Calculated properties

With DFT-HSE06, we obtain for the sodium chromium selenide NaCrSe₂ (R3̄m) a calculated minimum direct band gap of 2.07 eV.
Calculations on the rubidium gallium antimonide RbGaSb₂ (Cc) with DFT-HSE06 yield a calculated minimum direct band gap of 1.66 eV.
With DFT-PBE, we obtain for the cesium copper titanium sulfide Cs₂Cu₂TiS₄ (P4₂/mcm) a calculated minimum direct band gap of 1.88 eV.
Calculations on the strontium hafnium fluoride SrHfF₆ (Fm3̄m) with DFT-HSE06 yield a calculated minimum direct band gap of 9.26 eV, a ρ of 3.63 g/cc and a decomposition energy (negative if stable) of -30 meV/atom.
Calculations on corundum (Al₂O₃) with DFT-HSE06 yield a calculated minimum direct band gap of 8.10 eV. When it is measured, the band gap is 8.8 eV (α, direct).
Calculations on HfP2S6 (Fdd2) with DFT-HSE06 yield a calculated minimum direct band gap of 3.38 eV.
Calculations on the molybdenum oxide Mo₂O₅ (P1̄) with DFT-HSE06 yield a calculated minimum direct band gap of 1.77 eV.
Calculations on RbTmS2 (R-3m) with DFT-HSE06 (remark: 4f levels left out) yield a calculated minimum direct band gap of 3.99 eV.